Al(CH3)2 on Al-terminated Al3Ti(110) with 10.0 Cl atoms per nm² preadsorbed, in-plane cell area 1.4 nm²
functional: rev-vdW-DF2
remark: the surface itself rearranges; the layer rearranges into a lower form than its reference; an adsorbed state may be short-lived; may include a further rebuilding of the surface
Al-C bond length within the adsorbate: 1.95 Å
C-H bond length within the adsorbate: 1.10 Å